First-principles data

Compound & Symmetry & System & experiment & Method & Result \\
\hline
HfCoSi₂ & Pmmm, #47 & with the lattice vectors of HfTiSi₂ & - & r2SCAN & net spin moment 0.4 μB per atom \\
Mg14ZnAl & Amm2 & - & - & PBE & mean density of states in a window of roughly ±0.4 eV centred on EF 0.375 states/eV per atom \\
MoSiC₂ & P4̄m2, #115 & - & - & PBEsol & ΔEf 0.4 eV atom⁻¹ \\
Ba₂SrHf₃O₉ & Cmmm, #65 & with the lattice vectors of Ba₂SrTi₃O₉ & - & HSEsol & calculated band gap Eg 5.3 eV \\
SiGe & I4̄m2, #119 & - & - & PW91 & GH 53.98 GPa; Young's modulus E in the Hill approximation 130.4 GPa; stiffness matrix element C11 154.1 GPa; stiffness matrix element C12 22.89 GPa; stiffness matrix element C13 46.94 GPa \\
SiSn & C2/c, #15 & +1% equibiaxial strain in (001) & - & GFN1-xTB (tight binding) & lowest Γ-point phonon frequency excluding acoustic modes (imaginary reported as negative) 23.08 cm⁻¹ \\
PdNi & R-3m & - & - & LDA & mean density of states in a window of roughly ±0.2 eV centred on EF 1.657 states/eV per atom; avg. Fermi velocity vF 2.844 10⁵ m/s; spin polarisation of the electronic states near the Fermi level -76.31 %; largest local spin magnetic moment μ_spin 0.791 μB \\
TaNb₂VO₁₀ & Pm, #6 & at 3 gigapascals & - & r2SCAN & hole conductivity effective mass (directional harmonic mean) 2.170 m_0 \\
wurtzite aluminum arsenide & - & - & AlAs (zincblende, F-43m): bulk modulus = 74 GPa & PBEsol & bulk modulus B 72 GPa \\
TaSTe & R3m, #160 & - & - & rVV10 & ΔEf -0.7 eV atom⁻¹ \\
Au₂AgIn & Pmm2, #25 & - & - & PBE & average volume per atom 19 Å³/atom \\
CaLiSi & P4/nmm, #129 & - & - & PBEsol & ΔEf -0.3 eV atom⁻¹ \\